Simulation summary

| formula | space group | system | functional | remark | result |
|---|---|---|---|---|---|
| Ni4GeSi3 | Pmn21 | (010) surface, 10.4 Å film | GGA-PBEsol | doubtful | mean density of states in a window of roughly ±0.2 eV centred on EF 0.401 states/eV per atom |
| CoFe5Pd4 | Pmmm, orthorhombic | - | HSE06 | doubtful: it includes the strain energy of another functional's geometry | formation enthalpy -0.31 eV per atom |
| F6Tl2Zr | P-3m1, trigonal | - | vdW-DF3-opt2 | - | theoretical lowest direct band-gap energy E_dir 5.109 eV |
| Al2BaSi2 | I4/mmm, tetragonal | (101) slab, 8.0 Å slab | GGA-PBEsol | - | mean nearest-neighbour distance 2.645 angstrom; slab thickness d between the centres of the outermost atoms 6.620 angstrom; shortest interatomic distance 2.438 angstrom |
| NbRu2RhAl2 | P4mm | - | r²SCAN | - | lattice parameter a 3.060 angstrom; lattice parameter c 9.103 angstrom |
| Ti2Co5Cu | I4/mmm | - | MACE-MPA-0 (machine-learned potential) | - | formation enthalpy -0.24 eV per atom |
| MnRbSe2 | I-4m2, tetragonal | (100) slab, 5.9 Å slab | r²SCAN | - | surface energy γ 0.47 J/m² |
| CdS5Zn4 | Imm2, orthorhombic | (010) slab, 9.6 Å slab | r2SCAN+D4 | - | electron affinity 3.58 eV |
| AlAu3Ba4 | Pmm2, orthorhombic | neutral vacancy on the barium sublattice (V_Ba) (site 3 of 4), pure-element reservoirs, 32-atom supercell | GGA-PBEsol | - | defect formation enthalpy ΔHf 1.76 eV |
| Ag2V3 | I4/mmm, tetragonal | (110) slab, 6.4 Å slab | r2SCAN+SOC | doubtful: it includes the strain energy of another functional's geometry | surface energy γ 1.84 J/m² |
| ClEuO3Se | Pnma, orthorhombic | substitutional gallium impurity at the selenium site (Ga_Se), 1 in every 4 substituted | GGA-PBEsol | - | substitution energy E_sub 0.21 eV |
| As3BiS6 | P2_1/m, monoclinic | - | LDA | - | theoretical VBM–CBM gap 0.72 eV |